| Formula | System | Method | Remark | Internuclear separation R(N–Si) [Å] | Internuclear separation R(N–H) [Å] | Angle H-N-Si [°] |
|---|---|---|---|---|---|---|
| gaseous HNSi⁻ | doublet, anion of: iminosilylene | ωB97X-D3(BJ) | more diffuse functions might bind the anion more; the ion is at best metastable | 1.637 | 1.015 | 121 |